Calculated properties

Crystal & Space group & Case & Theory & G0W0 ionization potential [eV] & Electron affinity from one-shot GW [eV] \\
\hline
HgCrO$_4$ & Cmcm & (112) face & G₀W₀@r2SCAN, with the vacuum from r2SCAN & 7.92 & 4.94 \\